* KSe3 [C2, #5], holes: r2SCAN with spin–orbit coupling (remark: The undoped crystal's own electrons and holes change the coefficient by 10 μV/K or more up to 10¹⁸ per cm³ at 600 K and up to 10¹⁹ at 900 K, and the second set's often at heavier doping and lower temperature too. Those values, of which some even have their sign reversed, hang on the gap, and on giving electrons and holes the same relaxation time. r2SCAN usually makes a gap too narrow. HSE06 gives these bands a gap of 1.12 eV) Seebeck coefficient at 900 K (doping 1e+18 per cm³) -5 μV/K
* Bi2MgSe4 [R-3m, #166], holes: r2SCAN with spin–orbit coupling (remark: The undoped crystal's own electrons and holes change the coefficient by 10 μV/K or more up to 10¹⁸ per cm³ at 600 K and up to 10¹⁹ at 900 K, and the second set's often at heavier doping and lower temperature too. Those values, of which some even have their sign reversed, hang on the gap, and on giving electrons and holes the same relaxation time. r2SCAN usually makes a gap too narrow. HSE06 gives these bands a gap of 0.51 eV) Seebeck coefficient at 900 K (doping 1e+21 per cm³) 137 μV/K
* potassium pyruvate [P21/c, #14], conduction electrons: r2SCAN with spin–orbit coupling Seebeck coefficient at 900 K (doping 1e+18 per cm³) -761 μV/K, Seebeck coefficient at 900 K (doping 1e+19 per cm³) -562 μV/K, Seebeck coefficient at 900 K (doping 1e+20 per cm³) -364 μV/K, Seebeck coefficient at 900 K (doping 1e+21 per cm³) -172 μV/K
* Li3CuO3 [P42/mnm], holes: HSE06 with spin–orbit coupling (remark: The holes are so heavy that they may hop rather than move in bands, which the calculation assumes) Seebeck coefficient at 900 K (doping 1e+18 per cm³) 890 μV/K, Seebeck coefficient at 900 K (doping 1e+19 per cm³) 692 μV/K, Seebeck coefficient at 900 K (doping 1e+20 per cm³) 494 μV/K, Seebeck coefficient at 900 K (doping 1e+21 per cm³) 295 μV/K